At the r2SCAN level, α-silver antimony disulfide (C2/c, #15) (starting from the C2 structure) shows an E − E(C2/c) of 0.000 meV atom⁻¹.
According to LAK, antimonic oxide (Sb2O5) (Pbam, #55) (remark: doubtful: it includes the strain energy of another functional's geometry) has an E − E(C2/c) of 52.02 meV atom⁻¹.
At the SCAN+rVV10 level, KAlTe2 (Immm, #71) shows an E − E(C2/c) of 63.41 meV atom⁻¹.